Calculated properties

SiO2 (space group P42/mnm) (rutile-type structure) was studied in RPBE, where its lattice constant a equals 4.272 Å and its unit cell dimension c equals 2.697 Å. Measurements on it find a = 4.18, c = 2.65 Å (stishovite, 298 K). Within RPBE//rev-vdW-DF2, the reaction CH4* → CH3* + H* on Ni/Si-terminated NiSi(111) precovered with 5.2 CH3 per nm² (1.16 nm² cell) (remark: not checked against measurements) is found to have a reaction energy E_rxn, non-interacting separate adsorbates of 1.40 eV. Within LAK on r2SCAN geometries, an O atom (bonded to 3 Ga and 1 Zn; 2.94 Å from the defect) at an O vacancy holding one H (charge -1; as H on metal; the missing O was bonded to 2 Ga and 1 Zn; nearest metals Ga at 1.5 Å, Ga at 1.5 Å, Zn at 2.1 Å, Zn at 3.5 Å and Zn at 3.6 Å) in amorphous In-Ga-Zn oxide (In:Ga:Zn = 1:4:1) (remark: such values missed their lab check; a learned potential made the glass; metals trap two of the electrons, and in HSE06 such forms are almost never as stable as charge +1) is found to have a NQCC C_Q for ¹⁷O of -2.14 MHz. Hf-site Fe in free-standing 1T-HfSe₂ single layer was studied in DFT-HSE06 (remark: depends on the cell's size; a hybrid suits the metal reservoir poorly; not checked against measurements), where its formation energy when neutral (from bcc Fe and hcp Hf) equals 4.29 eV. A sodium dopant on a titanium site (Na_Ti) in titanium carbide (TiC) (space group Fm3̄m) (chemical potentials bounded by the elemental phases or spontaneous vacancy formation, competing compounds not considered) was studied in DFT-r2SCAN (remark: not checked against measurements), where its solution energy of Na under Ti-rich conditions, relative to bulk Na equals 6.56 eV and its solution energy of Na under C-rich conditions, relative to bulk Na equals 5.76 eV. the decomposition of adsorbed Ir(CH₂CHCH₂)₃ to adsorbed Ir(CH₂CHCH₂)₂ and CH₂CHCH₂ over the iridium (111) surface with 1.9 preadsorbed CH₂CHCH₂ per square nanometer (surface cell area 1.61 nm²) was studied in optB88-vdW//rev-vdW-DF2 (remark: the same calculation in rev-vdW-DF2 missed its lab check on clean surfaces' barriers), where its activation energy from the adsorbed reactant equals 0.56 eV. Within PW6B95-D3(BJ)//ωB97X-D3(BJ), the exit-channel complex of the gas-phase reaction Co(acac)2 + SiH₂I₂ → Co(acac)I + SiH₂IOC(CH₃)(CHC(CH₃)(O)) (quartet; acac: acetylacetonate) (remark: not checked against measurements) is found to have a H(298 K) − ΣH(free reactants, 298 K) of -90.2 kJ mol⁻¹. Within rev-vdW-DF2, AlH(CH₃) on NiAl(110), Al/Ni-terminated, precovered with EtCp at 3.0 nm⁻² (surface cell area 1.64 nm²) (remark: an adsorbed state may be short-lived) is found to have a net Bader charge of the adsorbate of 0.50 e, an adsorption-induced work function shift Δφ of -0.09 eV and a highest harmonic vibrational frequency of the adsorbate of 3002 cm^-1. Within DD-r2SCAN, a scandium dopant on a hafnium site neighboring a tungsten dopant on a hafnium site (Sc_Hf–W_Hf) in monoclinic HfO₂ (space group P2₁/c) (lowest-energy configuration for each charge state) (remark: the supercell may bias an open shell's anisotropy; not checked against measurements) is found to have a P_min (q = -1, EF at VBM), lowest principal value of the elastic dipole tensor Pij (P > 0 for expansion) of -5.9 eV, a median eigenvalue of Pij for q = -1 and EF = Ev (positive = lattice expansion) of -3.7 eV and a maximum eigenvalue of the elastic dipole tensor Pij for q = -1 and EF = E_VBM (positive = expansive) of 1.3 eV. Within HSE06 ΔSCF, a Hf atom (bonded to 6 O at 1.97 to 2.19 Å; 2.7 Å from the defect's centre; 1.7 Å into the monoclinic HfO2 from the interface) at interstitial H (charge +1; 0.2 Å into the monoclinic HfO2 from the interface) in a stack of amorphous SiO₂ with a monoclinic HfO₂(001) overlayer (remark: atoms' shifts narrowly missed their lab check; one small model of the interface; the frozen core made Hf's shifts 21% too large in test molecules) is found to have a XPS binding-energy shift of Hf 4f from the same atom's defect-free value of 0.82 eV. Within DFT-PBEsol, perovskite BaZrO₃ with 1 Mg substituting for Zr and 1 O vacancy per 8 formula units (T = 0 K, single domain, strain fixed at the zero-stress geometry, most favorable configuration found, SG Cm, pseudocubic a ≤ b ≤ c) (remark: the same calculation in r2SCAN+rVV10 missed its lab check; functionals disagree on whether it's polar; the cell is polar, so this may be a frozen ferroelectric's response) is found to have an average static dielectric constant of 45.0, a total (electronic + ionic) dielectric constant along a of 41.7, a zero-frequency dielectric constant for E ∥ b of 41.7 and a c-axis static κ of 51.7. Within transition-state theory with Eckart tunneling on PBE0-D3(BJ)//ωB97X-D3(BJ), the gas-phase oxidative addition of HCl to the rhodium complex Rh(hfac)(CO), yielding RhH(hfac)Cl(CO) (hfac: hexafluoroacetylacetonate) (remark: the same calculation in ωB97M-V missed its lab check on rates; in ωB97M-V at 300 °C it's limited by collisions, so only an upper bound; overstated, as the saddle lies below the reactants; may be far slower at low pressure) is found to have a log10 rate constant (cm3 molecule-1 s-1, 100 °C, high-P limit) of -9.4, a log10 rate constant (cm3 molecule-1 s-1, 200 °C, high-P limit) of -9.4, a log10 rate constant (cm3 molecule-1 s-1, 300 °C, high-P limit) of -9.3 and a log10 rate constant (cm3 molecule-1 s-1, 400 °C, high-P limit) of -9.3. A gallium dopant on a tin site neighboring an antimony dopant on a tin site (Ga_Sn–Sb_Sn) in rutile SnO₂ (lowest-energy configuration for each charge state) was studied in DFT-r2SCAN (remark: not checked against measurements), where its algebraically smallest eigenvalue of Pij, the elastic dipole tensor, in the 0 charge state (positive if the crystal expands) equals -12.7 eV, its middle principal value of the elastic dipole tensor Pij at q = 0 (positive = expands the crystal) equals -10.6 eV and its maximum eigenvalue of the elastic dipole tensor Pij for q = 0 (positive = expansive) equals -7.0 eV. Within ωB97M-V/SMD//B3LYP-D4, Si-O cleavage by aqueous HF/HCl in a Si(OH)F₂-OSi(OH)₃ cluster representing SiO₂ (associative route in 1 M pre-associated etchant with 3 extra explicit solvent waters) (remark: this method missed its lab check) is found to have an Eel(product complex) − Eel(separated reactants) of -59.9 kJ mol⁻¹. Within r2SCAN + T-matrix and Boltzmann transport, a zirconium dopant on an aluminum site (Zr_Al) in alpha-Al₂O₃ (space group R3̄c) (charge q = 0, spin moment 1 μB, n_def = 1×10²⁰ cm⁻³, orientationally averaged) (remark: this method missed its lab check; leaves out scattering by the defect's spin or reorientation) is found to have a κph at T = 200 K of 42.8 W/m·K, a κph at T = 400 K of 20.6 W/m·K and a κph at T = 600 K of 14.3 W/m·K. An N atom (in C8H20N2OTa; bonded to C and Ta) of the adsorbed product of the step O-Ta(NtBu)(NEt2)2* + H2O → O-Ta(NtBu)(NEt2)(OH)* + HNEt2 (earlier: Ta(NtBu)(NEt2)3 binds at O-H and loses NEt2 as HNEt2) on amorphous InGaZnO₄ bearing 6.9 OH groups per square nanometer (surface concentration Γ = 0.86 nm⁻²) was studied in r2SCAN+rVV10 (remark: one small patch, and a learned potential made the glass; the surface is metastable, as it has a lower form; the product may have lower forms), where its nitrogen–carbon bond length equals 1.43 Å, its nitrogen–tantalum bond length equals 1.79 Å and its vertical offset Δz from the highest non-H atom of the pre-adsorption surface equals 1.3 Å. The 24 In atoms in amorphous In-Zn-O with In:Zn = 1:2 (undefected host, quenched structure no. 6) was studied in DFT-r2SCAN (remark: not checked against measurements; a learned potential made the glass), where its average initial-state In 1s binding energy shift of the 15 atoms coordinated by 5 O, relative to the average over all In atoms equals 0.05 eV and its average initial-state In 1s binding energy shift of the 9 atoms coordinated by 6 O, relative to the average over all In atoms equals -0.08 eV. An O atom (bonded to 3 Ga at 1.88 to 2.01 Å) in amorphous Ga2O3 (defect-free, quenched sample 7) was studied in LAK on r2SCAN geometries (remark: such values missed their lab check; a learned potential made the glass), where its NQCC C_Q for ¹⁷O equals 4.60 MHz. Within HSE06 ΔSCF on r2SCAN+rVV10 geometries, a C atom (in CH3; bonded to 3 H, and to Al of the surface) of reacted AlMe2(OiPr) (split into C4H10AlO (on Al and N) and CH3 (on Al)) on pristine AlN (101̄0) facet (surface concentration Γ = 0.59 nm⁻²) (remark: not checked against measurements; other products may be lower) is found to have a C 1s core-level shift with respect to C bound to 3 H and Al in gaseous dimethylaluminum isopropoxide of -1.92 eV. Within r2SCAN+rVV10, Mn/Rh(100), single adatom at a close-packed step (remark: this method missed its lab check on barriers; the program warned about an electronic state; the slab's magnetism may be an artefact) is found to have an upper-terrace diffusion barrier (hopping) of 0.652 eV, a step-edge diffusion barrier (hopping along the step's foot) of 0.466 eV, an activation energy for hopping down over the step edge, starting at the upper edge of 1.050 eV, a step-edge (Ehrlich–Schwoebel) barrier for interlayer hopping, descent saddle minus terrace saddle of 0.507 eV, a step-edge exchange barrier for downward transport, referenced to the adatom at the upper edge of 1.239 eV and an Ehrlich-Schwoebel (ES) barrier, exchange mechanism, as descent saddle minus terrace saddle of 0.696 eV. the gas-phase ligand exchange Pt(CH3)3Cp + AlCl3 → Pt(CH3)3Cl + AlCpCl2 was studied in ωB97M-V//ωB97X-D3(BJ) (remark: not checked against measurements), where its molar reaction enthalpy ΔrH at T = 298 K equals 98.8 kJ mol⁻¹, its ΔG of reaction at 100 °C and 1 bar equals 88.1 kJ mol⁻¹, its ΔG of reaction at 200 °C and 1 bar equals 85.5 kJ mol⁻¹, its ΔG of reaction at 300 °C and 1 bar equals 83.1 kJ mol⁻¹ and its ΔG of reaction at 400 °C and 1 bar equals 80.6 kJ mol⁻¹. Within harmonic transition-state theory on RPBE//rev-vdW-DF2, the reaction Ru(C6H6)(chd)* → Ru(C6H6)* + chd* on Ru(0001) precovered with 3.8 NH per nm² (1.59 nm² cell, chd: 1,3-cyclohexadiene) (remark: only an estimate, as no saddle converged; may be too fast, as any rise to the separated fragments isn't counted; the reactant is unbound in this method, so this means little) is found to have a log10 of the forward rate constant in s⁻¹ at 200 °C of -39.8, a log10 of the forward rate constant in s⁻¹ at 300 °C of -30.7 and a log10 of the forward rate constant in s⁻¹ at 400 °C of -24.4. a single gold adatom at the B-type step edge, with its triangular microfacet, on hafnium (0001) was studied in DFT-PBEsol, where its E(step foot) − E(terrace) equals -0.305 eV. neutral aqueous hydrolysis of GeH₂(OH)–SGeH₃ (a cluster mimicking GeS₂) at the Ge–S bond (microsolvated by 3 additional waters, in pure water, associative channel) was studied in ωB97M-V/SMD//B3LYP-D4 (remark: this method missed its lab check; rough, as its top isn't a saddle), where its gas-phase electronic energy component of the Gibbs free energy of activation at 25 °C equals 50.8 kJ mol⁻¹, its continuum solvation component of the Gibbs free energy barrier at 25 °C equals -10.6 kJ mol⁻¹, its zero-point energy contribution to the Gibbs free energy of activation at 25 °C equals 5.3 kJ mol⁻¹ and its thermal contribution to the activation enthalpy (excluding zero-point energy) at 25 °C equals -3.2 kJ mol⁻¹.